Computed values

| Compound | Symmetry | Method | DOS near E$_{F}$ (about ±0.2 eV) [states/eV per atom] | Fermi velocity averaged over the Fermi surface [10⁵ m/s] |
|---|---|---|---|---|
| NbZrCN | No. 123 | LDA (VWN) | 0.358 | 7.871 |